{"compound": "Ba2ScMoO6", "space_group": "I4/mmm", "method": "r2SCAN+U", "me* (DOS) [m_e]": 1.9, "300 K effective density of conduction-band states NC [per cm³]": 6.6e+19, "energy of the next same-spin conduction band above the lowest conduction band [eV]": 0.17, "effective mass (holes) [m_e]": 3.5, "hole DOS effective mass [m_e]": 3.9, "valence band effective density of states Nv at 300 K [per cm³]": 1.9e+20}
{"compound": "In2Au2Ag3", "space_group": "C2/m", "method": "r2SCAN", "stiffness coefficient c46 [GPa]": 6.3}
{"compound": "Pu3ScBa4O12", "space_group": "Im-3m", "method": "r2SCAN", "magnetisation μ0M [T]": 0.40, "spin polarisation at the Fermi level [%]": 100}
{"compound": "PuSr2KBr8", "space_group": "P2/m", "method": "r2SCAN+rVV10", "absolute local spin moment on Pu including SOC [Bohr magnetons]": 4.65, "net spin magnetisation including spin-orbit coupling [μB per formula unit]": 4.86}
{"compound": "PuLaO2I2", "space_group": "P4mm", "method": "r2SCAN+rVV10 shifted to the HSE06 gap", "refractive index perpendicular to the c axis at 589 nm": 2.14, "c-axis refractive index at 589 nm": 2.04}
{"compound": "Ru2Mg3Y4", "space_group": "P2/m", "method": "r2SCAN", "Im ε_inter at ħω = 3 eV": 11, "Im ε_inter at ħω = 5 eV": 4.7}
{"compound": "Sn2La4P", "space_group": "C2/m", "method": "r2SCAN", "remark": "metallic, and in good metals electrons carry most of the heat", "B/G": 1.77, "longitudinal elastic wave velocity (vl) [km/s]": 3.83, "shear-wave speed cs [km/s]": 2.18, "vm [km/s]": 2.42, "ΘD [K]": 227, "κph,min [W/m-K]": 0.45}
{"compound": "CaRhP", "space_group": "I41md", "method": "r2SCAN", "stiffness coefficient c11 [GPa]": 154, "stiffness coefficient c12 [GPa]": 60.3, "stiffness coefficient c13 [GPa]": 90.4, "stiffness coefficient c33 [GPa]": 204, "stiffness coefficient c44 [GPa]": 37.3, "stiffness coefficient c66 [GPa]": 34.8}